* (100)-oriented Si slab with a 2×1 reconstruction and every dimer atom singly terminated by F, one impact of a neutral 15 eV Ar atom, incident along the normal, on a line that passes 1.31 Å from Si 2.5 Å below the top and 0.63 Å from Si 3.9 Å below the top, slab at 0 K, at the moment of the greatest force on the projectile: r2SCAN molecular dynamics (remark: one trajectory, not a mean) net force on the projectile 10.4 eV/Å, separation between the projectile and its nearest Si neighbour 1.97 Å, vertical distance of the projectile below the host's top atom (negative above it) 1.14 Å, kinetic energy of the projectile 5.29 eV